{"compound": "CuNiNb", "space_group": "#191", "method": "r²SCAN", "average interband ε₂ between 800 and 2500 nm": 34}
{"compound": "AgYAs2", "space_group": "#129", "method": "r²SCAN", "average interband ε₂ between 800 and 2500 nm": 14}